| Formula | System | Functional | Remark | E$_{B}$(Zn 2p) − ⟨E$_{B}$(Zn 2p, defect-free film)⟩ [eV] |
|---|---|---|---|---|
| amorphous indium gallium zinc oxide with an atomic ratio of In:Ga:Zn = 1:3:6 | Zn atom (neighbours O at 1.93, 2.03 and 2.32 Å; H at 1.62 Å; nearest metal Zn at 2.79 Å; 1.62 Å from the defect) at interstitial H (charge -1; as H on metal; nearest metals Zn at 1.6 Å, Zn at 1.8 Å, Ga at 2.5 Å, Zn at 3.1 Å and Zn at 3.3 Å) | HSE06 ΔSCF on r2SCAN geometries | not checked against measurements; a learned potential made the glass; usually not the lowest form at this charge; without the cell's charged background, about 0.2 eV higher per unit of positive charge | 0.27 |
| amorphous indium gallium zinc oxide with an atomic ratio of In:Ga:Zn = 3:1:1 | Zn atom (with a share of the trapped electrons; neighbours O at 1.91, 1.97 and 2.05 Å; nearest metal In at 2.52 Å; 4.36 Å from the defect) at interstitial H (charge -1; as a hydroxyl; nearest metals In at 2.4 Å, In at 2.7 Å, In at 2.7 Å, In at 3.0 Å and Ga at 3.2 Å) | HSE06 ΔSCF on r2SCAN geometries | not checked against measurements; a learned potential made the glass; the structure isn't a minimum in HSE06; it may ionize in a larger cell; metals trap two of the electrons, and in HSE06 such forms are almost never as stable as charge +1; without the cell's charged background, about 0.2 eV higher per unit of positive charge | -0.44 |